DFT results

Calculations on LaYSiS5 [P21/c] with r²SCAN+rVV10 yield a ΔH<sub>f</sub> of -1.82 eV per atom. With r²SCAN+rVV10, we obtain for orthorhombic ScAuMgSiS<sub>4</sub> [Pnnm] a mass density of 3.46 g/cc, an energy above the lowest-energy combination of other phases of 263 meV atom⁻¹ and a cohesive energy per atom of 4.46 eV per atom. With r²SCAN, we obtain for Si3BN5 [R-3] a ΔH<sub>f</sub> of -1.25 eV per atom. With r²SCAN+rVV10, we obtain for CoGeMoSe6 [P3m1] a volume per atom of 20.3 Å3/atom.